First-principles data

optB88-vdW run on CuPtCo (P3m1, No. 156) (remark: not the ground state) finished: ΔEf = 0.05 eV atom⁻¹
PBE run on Zr2SrBaO6 (P4/mmm, No. 123) finished: ΔEf = -3.28 eV atom⁻¹
r2SCAN run on Nb3Hf3Si2 (R32, No. 155) (remark: doubtful: it includes the strain energy of another functional's geometry) finished: ΔEf = -0.30 eV atom⁻¹
SevenNet-0 (machine-learned potential) run on CuS (copper(II) sulphide) (P42/mmc, No. 131) finished: ΔEf = -0.10 eV atom⁻¹ [experiment: CuS (P63/mmc): formation enthalpy = -53.1 kJ/mol, or -0.275 eV/atom (298 K)]
PBE+U run on Na2CaFeF7 (Ima2) finished: ΔEf = -3.21 eV atom⁻¹
PBEsol run on TiCa2SiO6 (P4/mmm, No. 123) (remark: doubtful: it includes the strain energy of another functional's geometry) finished: ΔEf = -3.11 eV atom⁻¹
LDA run on Ta2Nb4C3 (C2/m), C2/m order with 50% unlike pairs (remark: doubtful: it includes the strain energy of another functional's geometry) finished: ΔEf = -0.56 eV atom⁻¹
r2SCAN run on Mo2WNbS8 (Cm, No. 8) (remark: doubtful: it includes the strain energy of another functional's geometry) finished: ΔEf = -1.02 eV atom⁻¹
PBE run on ScNbO4 (I-4m2) (remark: doubtful: it includes the strain energy of another functional's geometry) finished: ΔEf = -3.08 eV atom⁻¹
PET-OMat-S (machine-learned potential) run on PdTiGe (P4/nmm, No. 129) finished: ΔEf = -0.45 eV atom⁻¹
WC run on Ni3Sn-type InTi3 (remark: doubtful: it includes the strain energy of another functional's geometry) finished: ΔEf = -0.15 eV atom⁻¹
PBEsol run on LaMg2 (P63/mmc) finished: ΔEf = -0.09 eV atom⁻¹
LDA run on Ga3In2As3Sb2 (R3m, No. 160) finished: ΔEf = -0.12 eV atom⁻¹
LDA run on Ge2SeTe (Cm, No. 8), 56% unlike-species pairs, Cm ordering (remark: doubtful: it includes the strain energy of another functional's geometry) finished: ΔEf = -0.12 eV atom⁻¹
MACE-MPA-0 (machine-learned potential) run on 4H-carborundum finished: ΔEf = -0.28 eV atom⁻¹ [experiment: formation enthalpy = -66.6 kJ/mol (4H)]
PBE run on Sn2GeSiO8 (Cmm2, No. 35) finished: ΔEf = -1.69 eV atom⁻¹
r2SCAN+D3(BJ) run on ZnHg2Se3 (C2, No. 5) (remark: doubtful: it includes the strain energy of another functional's geometry) finished: ΔEf = -0.37 eV atom⁻¹
PBE+D3(BJ) run on Hg2AsI (P3m1, No. 156) finished: ΔEf = -0.08 eV atom⁻¹
LAK run on InBNAs (P3m1, No. 156) (remark: doubtful: it includes the strain energy of another functional's geometry) finished: ΔEf = 0.56 eV atom⁻¹
revPBE run on SnZnO2 (P3m1) finished: ΔEf = -1.06 eV atom⁻¹
PBE run on KCsGe2Cl6 (P4/mmm, No. 123) (remark: doubtful: it includes the strain energy of another functional's geometry) finished: ΔEf = -1.33 eV atom⁻¹
WC run on TaNb3N4 (Pmm2) finished: ΔEf = -1.52 eV atom⁻¹
rev-vdW-DF2 run on MoWTe4 (P-3m1, No. 164) finished: ΔEf = -0.12 eV atom⁻¹
PBE run on Al3Li2La (P6/mmm, No. 191) (remark: doubtful: it includes the strain energy of another functional's geometry) finished: ΔEf = -0.31 eV atom⁻¹